Computed values

| crystal | space group | case | theory | remark | magnetization M [μ_B/atom] |
|---|---|---|---|---|---|
| PtNi₂Cu₃(112̄0) slab | P6̄m2 | film thickness 6.4 Å | HISS | - | 0.38 |
| V₂CrS₆ | C2/m | - | r²SCAN | - | 0.46 |
| CoI2O6 | P21 | (100) surface, 10.8 Å film | r²SCAN | - | 0.33 |
| FeZn(110) slab | P4/mmm | film thickness 10.7 Å | r²SCAN | - | 1.23 |
| InMnF₃(100) slab | Ama2 | film thickness 4.1 Å | BEEF-vdW | not the ground state | 1.00 |
| RhNi₄ | I4/m | - | MVS | - | 0.82 |
| Co₂PdPtNi₅ | Cm | - | rMS-RPBEl | - | 0.90 |
| FeMnCo₂Ni₈ | P3̄1m | - | r²SCAN | - | 1.30 |